Calculated properties

crystal & space group & case & method & lattice thermal conductivity in its best direction at 900 K by the Boltzmann equation in r2SCAN [W/(m K)] & mean lattice thermal conductivity with one isotope of each element at 900 K by the Boltzmann equation in r2SCAN [W/(m K)] & share of the heat-carrying phonons' scattering that is by four-phonon collisions at 900 K by the Boltzmann equation in r2SCAN [%] & free path beyond which half of the heat is carried at 900 K by the Boltzmann equation in r2SCAN [nm] & lattice thermal conductivity along a at 900 K by the Boltzmann equation in r2SCAN [W/(m K)] & lattice thermal conductivity along b at 900 K by the Boltzmann equation in r2SCAN [W/(m K)] \\
\hline
BeSnAsP & Cc, No. 9 & temperature: 900 & DFT (r2SCAN) & 7.81 & 7.58 & 16.2 & 115.9 & 7.32 & 7.53 \\